Computed values

- reaction of H₃PO₄ with InCl₂(H₂O)–NH₂ (model compound for InN) that cleaves the In–N linkage in aqueous solution, plus 3 explicit H2O, etchant conc. 1 M, route beginning with attachment of the incoming group to the metal: r²SCAN-D4/SMD//B3LYP-D4 (remark: this method missed its lab check; includes the metal's uptake of water; the metal may hold too few waters) Gibbs free energy of association of the separated reactants into the reactant complex at 25 °C -43.4 kJ mol⁻¹, Gibbs free energy of the first transition state (In-O bond formation) relative to the separated reactants at 25 °C -14.9 kJ mol⁻¹, relative Gibbs energy ΔG of the intermediate (bond uncleaved, incoming non-water group bound to the metal, 25 °C, separated reactants as zero) -59.6 kJ mol⁻¹, Gibbs energy at 25 °C of the second transition state, where the indium–nitrogen bond breaks, referenced to infinitely separated reactants 6.3 kJ mol⁻¹, ΔG(separated reactants → product complex) at 25 °C -56.3 kJ mol⁻¹
- am-In₂O₃, O atom (bonded to 4 In; 2.93 Å from the defect) at interstitial H (charge +1; as a hydroxyl; nearest metals In at 2.6 Å, In at 2.6 Å, In at 2.6 Å, In at 3.1 Å and In at 3.5 Å): r²SCAN (remark: not checked against measurements; a learned potential made the glass; without the cell's charged background, about 0.2 eV higher per unit of positive charge; with the core hole its sign may differ) initial-state chemical shift of the O 1s binding energy from its mean in the defect-free film 0.16 eV, initial-state O 1s core-level binding energy shift relative to the same atom in the defect-free structure 0.27 eV
- IGZO [P2/m], vacancy–N complex (VO–NO), Ga and Zn ordered in rows, charge 0, spin 1/2, on the O site with 2 Ga and 2 Zn at a mean 1.99 Å and the O site with 2 Ga and 2 Zn at a mean 2.03 Å, about C1 symmetry, nucleus: In with 6 O at 2.14 to 2.22 Å, 3.6 Å from the atom with the most spin: r²SCAN on HSE06 geometries (remark: this charge is never the stable one; the sign means little, as η is near 1) CQ(¹¹⁵In) 144 MHz
- SiF₄ on the fully Si–H terminated 4H-SiC(0001) surface, molecular adsorption, coverage 1.02 nm⁻²: rev-vdW-DF2//r²SCAN+rVV10 (remark: not checked against measurements) adsorption energy E_ads (negative = exothermic) -0.15 eV
- amorphous Al2O3 with 7.2 OH per nm², reaction O-H* + B2H6 → O-B2H5* + H2, 1.11 nm² cell: optB88-vdW//r²SCAN+rVV10 (remark: r2SCAN+rVV10 missed its lab check on barriers; a higher saddle may lie on the way; includes a surface proton's move; one patch of a glass that a learned potential made; other bonds change too; the slab has a lower form) transition-state energy relative to the adsorbed state 0.75 eV
- scandium trialuminide [Pm3̄m], P incorporated on the Al sublattice (PAl): PBEsol + defect scattering theory (remark: not checked against measurements) Δρ0/c in the dilute limit 7.48 μΩ cm per at.%
- B20 SnRh, r2SCAN-optimized geometry: LAK + Boltzmann transport with a constant relaxation time (remark: the same calculation in r2SCAN missed its lab check on Hall coefficients for a constant mean free path; the mean Hall coefficient's sign depends on the scattering that is assumed) 295 K ordinary Hall coeff. (low field, − for electrons, + for holes) 7.13 ×10⁻¹⁰ m³/C
- amorphous In-Ga-Zn oxide (In:Ga:Zn = 1:4:1), O atom (bonded to 1 In and 2 Ga; 2.69 Å from the defect) at an O vacancy holding two H (charge 0; as two H on metals; the missing O was bonded to 3 Ga; nearest metals Ga at 1.8 Å, Ga at 2.0 Å, Ga at 2.4 Å, Ga at 2.8 Å and Zn at 3.2 Å): r²SCAN (remark: such values missed their lab check; a learned potential made the glass) ¹⁷O NMR quadrupolar coupling parameter C_Q 5.87 MHz, asymmetry ηQ of the quadrupole coupling tensor 0.51
- the gas-phase dissociative electron attachment e⁻ + Zr(NMe2)2(OH)2 → Zr(NMe2)(OH)2⁻ + NMe2: ωB97M-V//ωB97X-D3(BJ) (remark: not checked against measurements) reaction threshold energy from thermochemistry at 0 K 3.49 eV
- solid Cu(C14H28N3OS)2 (C14H28N3OS has SMILES CC(C)N(C(=O)N=C([S-])N(C(C)C)C(C)C)C(C)C), molecular solid crystallizing in P1̄, primitive cell containing 1 formula unit: r²SCAN-D4//rev-vdW-DF2 (remark: the same calculation in rev-vdW-DF2 missed its lab check on differences between like compounds) static energy of sublimation ΔE_sub, phonons and molecular vibrations excluded 186.0 kJ mol⁻¹, enthalpy of sublimation at 298 K 183.5 kJ mol⁻¹, D4 dispersion correction to the static sublimation energy 124.4 kJ mol⁻¹
- Cu₂O(100) with 5.6 bridging OH/nm² (model of native copper oxide), bis(ethylcyclopentadienyl)ruthenium adsorbed on a full inhibitor layer of acetic acid (bound by AcOH + OH* → C2H3O2* + H2O; 5.6 per nm²), simulation cell cross-section 1.43 nm²: rev-vdW-DF2//r²SCAN+rVV10 (remark: not checked against measurements) molecular adsorption energy (negative if bound) -0.55 eV
- a-InGaZnO (In:Ga:Zn = 4:1:1), In atom (bonded to 5 O; 3.90 Å from the defect) at an O vacancy holding one H (charge -1; as H on metal; the missing O was bonded to 2 In, 1 Ga and 1 Zn; nearest metals Zn at 1.8 Å, In at 1.8 Å, Zn at 2.5 Å, In at 2.7 Å and In at 3.5 Å): r²SCAN (remark: not checked against measurements; a learned potential made the glass; it may ionize in a larger cell; metals trap two of the electrons, and in HSE06 such forms are almost never as stable as charge +1; without the cell's charged background, about 0.2 eV higher per unit of positive charge; with the core hole its sign may differ) initial-state chemical shift of the In 1s binding energy from its mean in the defect-free film -0.11 eV, initial-state In 1s core-level binding energy shift relative to the same atom in the defect-free structure -0.33 eV
- free-standing (101) slab of tetragonal (P42/nmc) Hf₀.₅Zr₀.₅O₂ with 6 cation layers, indexing cell: 3.6 × 3.6 × 5.2 Å, cation order: alternating Hf/Zr planes, adsorbates: none: one-shot HSE06 on r²SCAN+rVV10 orbitals and geometries (remark: not checked against measurements; the k-mesh can miss a band edge) ionisation energy (mean of both faces) 7.88 eV, electron affinity E_vac − EC (avg. of both sides) 2.25 eV, theoretical bandgap (counting any surface states) 5.63 eV
- wurtzite GaN doped with 33.3% La on the cation sites, (0001) thin film under -1% biaxial strain, one quasirandom Ga₃₂La₁₆N₄₈ supercell, monodomain state: LDA (remark: not checked against measurements) C11 184 GPa, C12 105 GPa, C13 102 GPa, C33 230 GPa, C44 36 GPa
- Fe lattice-matched in-plane to an Ag(110) substrate: r²SCAN+rVV10 (remark: this method missed its lab check on wetting) incremental formation energy per atom of layer 1 vs. unstrained bulk metal (negative values indicate wetting) 1.45 eV, change in surface energy on adding the first monolayer, relative to the bulk metal 1.98 J/m2, monolayer binding energy per adatom, relative to atoms in vacuum, for the first ML (> 0 if bound) 3.43 eV, first-monolayer subsurface energy relative to the surface overlayer, per atom (negative if burial is favoured) -0.21 eV
- clean (110) surface of tungsten, surface W atom (bonded to 10 W, and to C and S of the adsorbate; 0.1 Å above the adsorbate-free surface's top heavy atom) beside reacted thiophene (split into C4H4 (on W) and S (on W)), 0.88 nm⁻² coverage: r²SCAN ΔSCF on r²SCAN+rVV10 geometries (remark: its lab check passed, but had no case like this; other products may be lower) binding energy of the W 4f7/2 photoemission line (zero at the Fermi level, calibrated using one measured line) 31.33 eV, W 4f7/2 chemical shift referenced to the substrate's own W 4f7/2 line -0.06 eV, W 4f7/2 core-level shift excluding final-state screening, relative to the same line of the substrate 0.05 eV, relaxation contribution to the W 4f7/2 chemical shift with respect to the substrate peak -0.11 eV
- rutile TiO₂ with 1 Ti replaced by Sn in a supercell of 8 formula units, (001) film at +2% biaxial strain, space group P1, the ideal rutile cell's axes a ≤ b, single domain at 0 K and fixed strain: r²SCAN+rVV10 with PBEsol's Born charges and ε∞ (remark: this method missed its lab check; functionals disagree on whether it's polar; the cell is polar, so this may be a frozen ferroelectric's response; undoped rutile TiO2 comes out much too soft) isotropic average of the static dielectric tensor 240, through-thickness static relative permittivity 175, static κ along the a axis 256, static permittivity εb 289, static permittivity parallel to the c axis 175
- amorphous Si₃N₄ with 4.3 NH₂ and 4.3 NH per 100 Å² of surface, reaction Mo(NMe2)4 → MoC8H24N4* (in which the surface's N-Si bond parts; Mo(NMe2)4 = tetrakis(dimethylamido)molybdenum), 1.16 nm² supercell, gas pressure 10 Pa: transition-state theory on HSE06-D3(BJ)//r²SCAN+rVV10 (remark: r2SCAN+rVV10 missed its lab check on sticking probabilities; a structure isn't fully relaxed; its edge-sharing tetrahedra may be unusually reactive; one patch of a glass that a learned potential made; the adsorbed and transition states count from slightly different forms of the surface; the slab has a lower form; with estimated vibrations) log k (base 10, k in s⁻¹) for the surface reaction from the adsorbed state at 250 °C -3.0
- aqueous-phase Si–C scission by F⁻ in the Si(OH)₃-CH₂SiH₃ cluster model of SiC or SiCO, 4 added explicit waters, c(etchant) = 1 mol/L, along the associative path: ωB97M-V/C-PCM//B3LYP-D4 (remark: this method missed its lab check) effective activation Gibbs energy at 25 °C (maximum rise above the lowest preceding minimum, reactants included) 128.3 kJ mol⁻¹, log10 of the reaction rate per bond in 1/s from the Eyring equation at 25 °C with 1 M etchant -9.7
- α-HgNa, r²SCAN meta-GGA geometry, axes labelled b, a, c from longest to shortest: LAK resistivity–mean free path product for transport along a, constant-λ approximation 15.9 ×10⁻¹⁶ Ω m², product of bulk resistivity and electron mean free path for current along b, with constant mean free path 33.0 ×10⁻¹⁶ Ω m², c-axis ρ₀λ figure of merit in the constant-mean-free-path approximation 13.7 ×10⁻¹⁶ Ω m², ρ0λ from the directionally averaged conductivity in the constant-mean-free-path approximation 18.1 ×10⁻¹⁶ Ω m²
- SiH3N(CH3)2 adsorbed on Co/Si-terminated CoSi(100) precovered with 1.3 iPr-amd per nm², 1.56 nm² cell, iPr-amd: N,N'-diisopropylacetamidinate: optB88-vdW//rev-vdW-DF2 (remark: the same calculation in rev-vdW-DF2 missed its lab check on clean surfaces; it may split as it lands; an adsorbed state may be short-lived; the clean surface's cell may differ in width) change in adsorbate binding energy from the clean surface (positive = weakened, negative = strengthened) 0.77 eV
- reaction MoHCl(g) + e⁻ → MoH⁺(g) + Cl⁻(g) + e⁻: B2GP-PLYP-D3(BJ)//ωB97X-D3(BJ) (remark: not checked against measurements) reaction threshold energy from thermochemistry at 0 K 7.97 eV
- monoclinic hafnium oxide [P2₁/c], F–F complex (FO–FO), charge -1, spin 1/2, on the O site with 3 Hf at a mean 2.08 Å and the O site with 3 Hf at a mean 2.08 Å, about C1 symmetry, nucleus: Hf with 6 O at 2.03 to 2.34 Å, 3.08 Å from the atom with the most spin: HSE (remark: hardly checked against measurements for such a metal; the orbital term is left out, and may be large; the isotropic part lacks core polarization) smallest-magnitude principal value of the ¹⁷⁷Hf hyperfine tensor -0.80 MHz, hafnium-177 hyperfine interaction tensor eigenvalue with the middle absolute value 4.50 MHz, ¹⁷⁷Hf HFC principal value Aii (greatest in magnitude) 15.1 MHz
- clean (0001) surface of cobalt, S atom (in C6H5S; bonded to C, and to 2 Co of the surface) of reacted PhSH (split into C6H5S (on Co) and H (on Co)), 1.19 nm⁻² coverage: r²SCAN ΔSCF on r²SCAN+rVV10 geometries (remark: not checked against measurements; other products may be lower) core-level S 2p3/2 binding-energy shift (relative to S bonded to H and C in gaseous PhSH, after adding the adsorbate-free surface's work function) -2.10 eV, initial-state part of the S 2p3/2 shift (relative to S bonded to H and C in gaseous PhSH, after adding the adsorbate-free surface's work function) 1.17 eV, final-state (screening) part of the S 2p3/2 shift (relative to S bonded to H and C in gaseous PhSH, after adding the adsorbate-free surface's work function) -3.27 eV